Simulation summary

* Cu(111) (bare) versus SiOCH, represented by methylated amorphous SiO2 with 2.8 Si–CH3 and 1.4 OH per nm², initial uptake of (2,4-dimethylpentadienyl)(ethylcyclopentadienyl)ruthenium after the inhibitor bis(dimethylamino)dimethylsilane (100 Pa; a layer with a one-molecule gap in each cell wherever it stays, which leaves SiOCH with none), under 10 Pa of precursor: transition-state theory on optB88-vdW//r2SCAN+rVV10 (no better than guessing on published processes) (remark: r2SCAN+rVV10 missed its lab check on sticking probabilities; first steps on ideal surfaces, not a film's selectivity; one patch of a glass that a learned potential made; the slab may have a lower form; this approach missed its lab check on selectivity; uptake on Cu(111) may be too high; uptake on SiOCH may be too low) log10(R_Cu(111)/R_SiOCH) for uptake at 250 °C 2.1, log10(R_Cu(111)/R_SiOCH) for uptake at 350 °C 1.4